According to r2SCAN, Gd₃Y₁₃O₂₄ (P1, triclinic) (remark: the magnetic order is undecided) has a net magnetization of 0.2 μB/atom.
According to PBEsol, TiW₂Co (Fm3̄m, cubic) (remark: the magnetic order is undecided) has a largest site-resolved magnetic moment of 1.06 Bohr magnetons, a spontaneous magnetization of 0.00 T, a magnitude of the spin polarization at the Fermi level of 0.00 % and an energy of the lowest non-ferromagnetic order relative to the ferromagnetic state of -2 meV per magnetic atom.
According to r2SCAN, Hf2Mo2N (Pmmm) has a theoretical density of 12.15 g/cm3, an E_hull (compound itself excluded from the hull) of 66 meV per atom, an E_coh per atom of 6.56 eV per atom and a N(EF) of 0.47 per eV per atom.
According to r²SCAN+U fit to orders, Monte Carlo, Fe₁₁Ti₄O₂₀ (C2/c, monoclinic) (transition: Curie) has a Curie temperature from exchange parameters fitted to energies of magnetic configurations of 186 K.
According to r²SCAN+U, TiW₂O₆ (Cmmm, orthorhombic) has a largest site-resolved magnetic moment of 0.85 Bohr magnetons and a spontaneous magnetization of 0.00 T.
At the r2SCAN level, Ti₄O₅N (I2₁2₁2₁, orthorhombic) shows a theoretical density of 4.46 g/cm3, an E_hull (compound itself excluded from the hull) of 99 meV per atom, an E_coh per atom of 6.65 eV per atom and a N(EF) of 0.50 per eV per atom.
At the r2SCAN level, Fe₇Al₈ (Cmmm, orthorhombic) shows a net magnetization of 0.1 μB/atom.
According to r2SCAN, Zr₂Ir₃Pt₃ (P4mm, tetragonal) has a bulk modulus B0 of 265 GPa.